Simulation summary

DFT-r2SCAN predicts that Ca2LaTaO6 in C2/m has a computed minimum direct energy gap of 4.155 eV.
DFT (LDA) predicts that V5Zn in Cmmm has a density of states N(E) averaged over approximately E$_{F}$ ± 0.4 eV of 1.134 states/eV per atom.
DFT-HSE06 gives Rb$_{2}$AuH in R$\bar{3}$m, No. 166 a computed band gap of 2.93 eV.
HSEsol predicts that Ta$_{5}$Au in P2/m, No. 10 has a volume of 17.4 A^3/atom.
DFT-PBEsol gives BaWF$_{6}$ in Fm$\bar{3}$m, No. 225 (+2% uniaxial strain along [001]) a lowest optical-branch frequency at the BZ center (negative for an imaginary mode) of 31.35 cm^-1.
DFT-PBEsol gives La4GaPS2 in P2/m (on the lattice of Y4GaPS2) a resistivity ρ at 300 K of 47.8 uOhm cm.
DFT-r2SCAN gives CuNb$_{5}$ in Cmmm, No. 65 a lowest optical-branch frequency at the BZ center (negative for an imaginary mode) of 110.5 cm^-1.
DFT-HSE06 predicts that GaAl$_{3}$N$_{3}$P in Amm2, No. 38 (at 10 GPa) has a computed minimum direct energy gap of 0.341 eV.